PBEsol run on stannite Cu2ZnSiS4 in I-42m, Ga substituting for Zn, 1 in 4 (remark: doubtful) finished: net spin moment of the cell = 0.108 μB, largest spin moment on one atom = 0.025 μB
mBEEF run on monoclinic BaH₂I₂O₇ in C2/c, oxygen-site bromine (site 4 of 4), substituted fraction x = 1/14 (remark: doubtful) finished: net spin moment of the cell = 1 μB
PBEsol run on LaSF in Pnma, O substituting for F, 1 in 8 (remark: doubtful: the moment doesn't fit the electron count, so bands are partly filled on this k-mesh) finished: net spin moment of the cell = 0.655 μB, largest spin moment on one atom = 0.145 μB
HSE06 run on SSb₄SeTe₄, neutral missing antimony atom (site 2 of 4) in a sheet, 20-site supercell (remark: doubtful) finished: net spin moment of the cell = 0.000 μB, largest spin moment on one atom = 0.001 μB
PBEsol run on orthorhombic AlAsInP in Pmm2, neutral missing aluminum atom (next to 4 As), 32-site supercell (remark: doubtful) finished: net spin moment of the cell = 0.924 μB
LDA run on Br₂S₂Zr, sulfur-site antimony (site 1 of 2) in a sheet, Sb doping level: 25% finished: net spin moment of the cell = 1 μB, largest spin moment on one atom = 0.191 μB
r²SCAN+rVV10 run on tetragonal WOCl₄ (tungsten oxytetrachloride) in I4, tungsten-site tantalum, substituted fraction x = 1/5 finished: net spin moment of the cell = 0.999 μB, largest spin moment on one atom = 0.136 μB
PBEsol run on tetragonal Ga₂S₂Te in I4₁md, gallium-site molybdenum, substituted fraction x = 1/16 (remark: doubtful: the run may have ended in a false, metastable or unconverged electronic or spin state) finished: net spin moment of the cell = 1 μB, largest spin moment on one atom = 0.587 μB
M08-SO run on monoclinic Cu₂O₈Ti₃ in C2/m, neutral lithium interstitial, 26-site supercell (remark: not the ground state) finished: net spin moment of the cell = 3 μB, largest spin moment on one atom = 0.844 μB
r²SCAN+D3(BJ) run on Hf₃PtS₈, neutral missing hafnium atom (site 1 of 2) in a sheet, 36-site supercell (remark: doubtful: the moment doesn't fit the electron count, so bands are partly filled on this k-mesh) finished: net spin moment of the cell = 3.506 μB, largest spin moment on one atom = 0.427 μB
r2SCAN run on Ba2F2BrI in P4mm, neutral H interstitial, 24-atom cell finished: net spin moment of the cell = 1 μB
r2SCAN run on Rb2CoI4 in P21/m, neutral I interstitial, 28-atom cell finished: net spin moment of the cell = 11 μB, largest spin moment on one atom = 2.487 μB
r2SCAN run on 8H-silicon carbide, carbon-site selenium (site 4 of 4), Se doping level: 12.5% (remark: doubtful) finished: net spin moment of the cell = 0.151 μB, largest spin moment on one atom = 0.131 μB
SOGGA run on orthorhombic AsCs₂Li₄Sb in Pmm2, lithium-site platinum (next to 1 As, 3 Li and 2 Sb), substituted fraction x = 1/16 (remark: doubtful) finished: net spin moment of the cell = 0.500 μB, largest spin moment on one atom = 0.128 μB
BLYP run on tetragonal Cu₂ZnSnSe₄ (CZTSe) in I-42m, copper-site zirconium, substituted fraction x = 1/10 (remark: doubtful) finished: net spin moment of the cell = 0.345 μB, largest spin moment on one atom = 0.089 μB
r²SCAN+D3(BJ)-ATM run on In3Al2N3P2 in Cm, neutral In vacancy (site 3 of 3), 30-atom cell finished: net spin moment of the cell = 1 μB, largest spin moment on one atom = 0.468 μB
r2SCAN run on hexagonal Br₃FrNi in P6₃/mmc, neutral bromine-on-nickel antisite, 30-site supercell finished: net spin moment of the cell = 13 μB, largest spin moment on one atom = 1.554 μB
PBEsol+SOC run on K4PdP2S8 in P-1, N substituting for S (site 4 of 4), 1 in 16 finished: net spin moment of the cell = 0.999 μB, largest spin moment on one atom = 0.376 μB, largest orbital moment on one atom, in size = 0.026 μB
r²SCAN+rVV10 run on ZrP2O7 in Pnnm, Si substituting for P, 1 in 8 finished: net spin moment of the cell = 1 μB, largest spin moment on one atom = 0.284 μB
r2SCAN run on rhombohedral Ga₃O₇V in R3m, gallium-site cadmium, substituted fraction x = 1/9 finished: net spin moment of the cell = 0.999 μB, largest spin moment on one atom = 0.232 μB
r2SCAN run on Fr4TlF5 in I4, O substituting for F (5-fold site), 1 in 15 finished: net spin moment of the cell = 1 μB, largest spin moment on one atom = 0.519 μB
r2SCAN run on rhombohedral Al₂In₆P₇Sb in R3m, indium-site ruthenium (site 2 of 6), substituted fraction x = 1/18 (remark: doubtful: the moment doesn't fit the electron count, so bands are partly filled on this k-mesh) finished: net spin moment of the cell = 1.25 μB, largest spin moment on one atom = 0.571 μB
PBEsol run on tetragonal silicon disulfide, silicon-site iron, Fe doping level: 12.5% finished: net spin moment of the cell = 4 μB, largest spin moment on one atom = 2.747 μB
r²SCAN+rVV10 run on rhombohedral InO₃Sc in R3, indium-site germanium (site 1 of 2), substituted fraction x = 1/8 (remark: doubtful) finished: net spin moment of the cell = 0.407 μB, largest spin moment on one atom = 0.015 μB